When the EI fragmentation MoCl + e⁻ → Cl⁺ + Mo + 2e⁻ in the gas phase is calculated with B2GP-PLYP-D3(BJ)//ωB97X-D3(BJ) (remark: not checked against measurements), the thermochemical threshold at 0 K is 16.73 eV. We ran B2GP-PLYP-D3(BJ)//ωB97X-D3(BJ) on dissociative electron ionisation of an isolated ZrF(OH)2 molecule into Zr(OH)2⁺, atomic fluorine and 2 outgoing electrons (remark: not checked against measurements) and found that its thermochemical threshold at 0 K is 13.09 eV. We ran ωB97M-V//ωB97X-D3(BJ) on the gas-phase dissociative electron attachment e⁻ + AlCl2(dmp) → AlCl2⁻ + dmp (dmp: 3-dimethylaminopropyl) (remark: not checked against measurements) and found that its thermochemical threshold at 0 K is 2.43 eV. When the gas-phase dissociative electron attachment e⁻ + GeMe3Br → GeMe2Br + CH3⁻ is calculated with ωB97M-V//ωB97X-D3(BJ) (remark: not checked against measurements), the thermochemical threshold at 0 K is 3.33 eV. We ran r²SCAN-D4//ωB97X-D3(BJ) on the gas-phase dissociative electron attachment e⁻ + HfCp2H2 → HfCpH2 + Cp⁻ (remark: not checked against measurements) and found that its thermochemical threshold at 0 K is 3.03 eV. We ran r²SCAN-D4//ωB97X-D3(BJ) on e + Fe(CO)3(NH3) → CO + Fe(CO)2(NH3)+ + 2e (dissociative ionization, gas phase) (remark: not checked against measurements) and found that its thermochemical threshold at 0 K is 8.43 eV. We ran CCSD(T)//ωB97X-D3(BJ) on the gas-phase dissociative ionization e⁻ + AlCl(NMe2) → Al(NMe2) + Cl⁺ + 2 e⁻ (remark: not checked against measurements) and found that its thermochemical threshold at 0 K is 16.19 eV. We ran B2GP-PLYP-D3(BJ)//ωB97X-D3(BJ) on the gas-phase ion-pair formation e⁻ + Si(nBu)Cl2 → SiCl2⁻ + nBu⁺ (rearranged) + e⁻ (remark: not checked against measurements) and found that its thermochemical threshold at 0 K is 7.83 eV. We ran PBE0-D3(BJ)//ωB97X-D3(BJ) on the gas-phase ion-pair formation e⁻ + SiCl2(OMe2) → SiCl(OMe2)⁺ + Cl⁻ + e⁻ (remark: not checked against measurements) and found that its thermochemical threshold at 0 K is 6.80 eV. When the gas-phase dissociative electron attachment e⁻ + HfCp(OMe)2 → HfCp(OMe) + OCH3⁻ is calculated with B2GP-PLYP-D3(BJ)//ωB97X-D3(BJ) (remark: not checked against measurements), the thermochemical threshold at 0 K is 3.64 eV. When the polar dissociation of an isolated SbOBr2 molecule to SbOBr⁺ and Br⁻ by electron impact is calculated with B2GP-PLYP-D3(BJ)//ωB97X-D3(BJ) (remark: not checked against measurements), the thermochemical threshold at 0 K is 7.69 eV. We ran PBE0-D3(BJ)//ωB97X-D3(BJ) on dissociative electron ionisation of an isolated CoHCl molecule into CoCl⁺, atomic hydrogen and 2 outgoing electrons (remark: not checked against measurements) and found that its thermochemical threshold at 0 K is 11.24 eV. When the gas-phase dissociative electron attachment e⁻ + BHF → BH + F⁻ is calculated with PBE0-D3(BJ)//ωB97X-D3(BJ) (remark: not checked against measurements), the thermochemical threshold at 0 K is 3.34 eV. We ran B2GP-PLYP-D3(BJ)//ωB97X-D3(BJ) on neutral loss of CO on electron ionization of gas-phase Co(SiCl3)(CO) (giving rearranged Co(SiCl3)⁺ + 2e⁻) (remark: not checked against measurements; a ground state's spin is unsure) and found that its thermochemical threshold at 0 K is 9.88 eV. When the gas-phase ion-pair formation e⁻ + 1,3,5-C6H3F3 → C6H3F2⁺ (SMILES Fc1c[c]cc(F)c1) + F⁻ + e⁻ (parent molecule: 1,3,5-trifluorobenzene) is calculated with PBE0-D3(BJ)//ωB97X-D3(BJ) (remark: not checked against measurements), the thermochemical threshold at 0 K is 11.09 eV. When the gas-phase dissociative ionization e⁻ + SnMe(vinyl) → Sn(vinyl) + CH3⁺ + 2 e⁻ is calculated with CCSD(T)//ωB97X-D3(BJ) (remark: not checked against measurements), the thermochemical threshold at 0 K is 12.19 eV. When the gas-phase dissociative electron attachment e⁻ + InCl2(dmp) → InCl2⁻ + dmp (dmp: 3-dimethylaminopropyl) is calculated with r²SCAN-D4//ωB97X-D3(BJ) (remark: not checked against measurements), the thermochemical threshold at 0 K is 0.04 eV. We ran ωB97M-V//ωB97X-D3(BJ) on the gas-phase dissociative ionization e⁻ + Sc(SiH3)3 → Sc(SiH3)2⁺ (rearranged) + SiH3 + 2 e⁻ (remark: not checked against measurements; unsure, as CCSD(T) disagrees) and found that its thermochemical threshold at 0 K is 8.27 eV. When the gas-phase electron-impact dissociative ionization CH2FCN + e⁻ → H⁺ + CHFCN + 2e⁻ (parent molecule: fluoroacetonitrile) is calculated with PBE0-D3(BJ)//ωB97X-D3(BJ), the thermochemical threshold at 0 K is 17.32 eV. We ran PBE0-D3(BJ)//ωB97X-D3(BJ) on the gas-phase ion-pair formation e⁻ + dmap → (CH3)2NCH2CHO⁺ + CH3⁻ + e⁻ (parent molecule: 1-dimethylamino-2-propoxyl radical) (remark: not checked against measurements) and found that its thermochemical threshold at 0 K is 8.38 eV. We ran PBE0-D3(BJ)//ωB97X-D3(BJ) on dissociative electron attachment to gas-phase WH5 yielding H⁻ and WH4 (remark: not checked against measurements) and found that its thermochemical threshold at 0 K is 1.69 eV. We ran PBE0-D3(BJ)//ωB97X-D3(BJ) on the gas-phase dissociative ionization e⁻ + GeMeI3 → GeI3⁺ + CH3 + 2 e⁻ (remark: not checked against measurements) and found that its thermochemical threshold at 0 K is 10.49 eV. When the gas-phase ion-pair formation e⁻ + RuCpMe(CO)2 → RuMe(CO)2⁺ + Cp⁻ + e⁻ is calculated with PBE0-D3(BJ)//ωB97X-D3(BJ) (remark: not checked against measurements), the thermochemical threshold at 0 K is 9.56 eV. When the gas-phase dissociative electron attachment e⁻ + GeMe2I → GeMeI⁻ + CH3 is calculated with CCSD(T)//ωB97X-D3(BJ) (remark: not checked against measurements), the thermochemical threshold at 0 K is 0.44 eV.